r2SCAN+rVV10 gives HfYLaSe5 in P21/m a magnetic moment per atom of 0.00 μB/atom.
r2SCAN meta-GGA gives Sn6IrRu in C2221 a magnetic moment per atom of 0.00 μB/atom.